Calculated properties

A surface O atom (bonded to H and Hf, and to Si of the adsorbate; 0.1 Å below the adsorbate-free surface's top heavy atom; one of 2 alike) beside intact adsorbed SiI4 on amorphous HfO2 bearing 6.7 OH groups per square nanometer (0.84 nm⁻² coverage) was studied in r2SCAN ΔSCF on r2SCAN+rVV10 geometries (remark: its lab check passed, but had no case like this; one small patch, and a learned potential made the glass; at best metastable, as a reacted form is lower), where its EB(O 1s) (adsorbate-free surface E_vac = 0, calibrated to one experimental line) equals 536.91 eV, its O 1s CLS relative to the substrate component equals 2.56 eV, its O 1s initial-state shift vs. the substrate line equals 1.59 eV and its core-hole screening contribution to the O 1s BE shift relative to the substrate signal equals 0.97 eV. Within HSE06 ΔSCF on r2SCAN+rVV10 geometries, a surface O atom (bonded to 2 Al, and to Ti of the adsorbate; level with the adsorbate-free surface's top heavy atom; one of 2 alike) beside the adsorbed product of the step O-H* + O-TiCl3* → (O)2TiCl2* + HCl (earlier: TiCl4 binds at O-H and loses Cl as HCl) on hydroxylated α-Al2O3(0001), with 15.3 bridging OH per nm² (coverage 0.73 per nm²) (remark: its lab check passed, but had no case like this; the product may have lower forms) is found to have an EB(O 1s) (adsorbate-free surface E_vac = 0, calibrated to one experimental line) of 534.28 eV and an O 1s CLS relative to the substrate component of 0.13 eV. An O atom (in O4Ru; bonded to Ru, and to Si of the surface) of reacted RuO4 (turned into CH3O4Ru (with CH3 from the slab, on Si)) on low-cristobalite SiO2(101) with surface Si–CH3 species at an areal density of 4.9 nm⁻² (0.61 nm⁻² coverage) was studied in r2SCAN ΔSCF on r2SCAN+rVV10 geometries (remark: its lab check passed, but had no case like this; other products may be lower), where its EB(O 1s) (adsorbate-free surface E_vac = 0, calibrated to one experimental line) equals 536.52 eV, its O 1s CLS relative to the substrate component equals -0.30 eV, its O 1s initial-state shift vs. the substrate line equals 0.71 eV and its core-hole screening contribution to the O 1s BE shift relative to the substrate signal equals -1.01 eV.